First-principles data

ordered GaSb<sub>0.25</sub>P<sub>0.75</sub> (space group P-43m) was studied in r²SCAN (remark: doubtful: it includes the strain energy of another functional's geometry), where its enthalpy of mixing ΔH<sub>mix</sub> from the F-43m end members GaP and GaSb equals 67.81 meV/atom.